amorphous InGaZnO4 of low density (5.24 g/cm³), O atom (bonded to 1 In, 1 Ga and 2 Zn; 3.28 Å from the defect) at an O vacancy (charge 0; the missing O was bonded to 1 Ga and 2 Zn; nearest metals Ga at 1.4 Å, Zn at 1.6 Å, Zn at 2.4 Å, Zn at 3.2 Å and In at 3.5 Å) / HSE06 on r2SCAN geometries (remark: such values missed their lab check; a learned potential made the glass) / ¹⁷O NMR quadrupolar coupling parameter C_Q -2.81 MHz